Calculated properties

Calculations on zinc-blende mercury monoxide with PBE with spin-orbit coupling yield an inversion energy by PBE (negative if inverted) of -2.03 eV.
Calculations on Bi2CdTe4 (R-3m, rhombohedral) with PBE with spin-orbit coupling yield an inversion energy by PBE (negative if inverted) of -0.23 eV.